Computed values

Formula, Symmetry, Case, Method, Remark, C_Q(⁷⁹Br) [MHz], Quadrupolar asymmetry parameter η_Q, net unpaired spin inside the atomic Voronoi polyhedron [electrons], s-orbital spin population in the atom's PAW sphere [electrons], Integrated p spin density inside the atomic PAW sphere [electrons], Atomic d spin population ρ_d (PAW sphere) [electrons]
monoclinic HfO₂, P2₁/c, "Br on the O site, charge +2, spin 1/2, on the O site with 3 Hf at a mean 2.08 Å, about C1 symmetry, nucleus: Br with 2 O at 2.34 to 2.55 Å and 4 Hf at 2.52 to 3.00 Å, part of the defect, 2.34 Å from the atom with the most spin", HSE06, this charge is never the stable one, 233, 0.16, 0.290, 0.009, 0.232, 0.005